Calculations on F_O–C_O in monoclinic zirconia (charge 0, spin 1/2, on the O site with 4 Zr at a mean 2.21 Å and the O site with 3 Zr at a mean 2.09 Å, about C1 symmetry, nucleus: Zr with 6 O at 2.07 to 2.33 Å and 1 C at 2.20 Å, 2.2 Å from the atom with the most spin) with r2SCAN on HSE06 geometries (remark: this charge is never the stable one; the isotropic part is numerically unsure by about 3 MHz; the isotropic part lacks core polarization; in a test radical the isotropic part was over 25% off the all-electron value) yield a ⁹¹Zr Fermi contact term A_iso of -4.12 MHz.